First-principles data

r2SCAN+rVV10 run on Mo (110) deposited on HfO2 (001) (tetragonal zirconia type) finished: film–substrate separation = 1.68 Å